Simulation summary

We ran RPBE on the Co-decorated Σ9 [1-10] (221) symmetrical tilt GB in CsCl-type RuAl (Co on Ru sites) (GB solute coverage = 1.25 atoms nm⁻²) (remark: not checked against measurements; the functionals disagree on the sign) and found that its E_seg at the most stable site vs. the same site type in bulk RuAl (negative if bound) is 0.15 eV.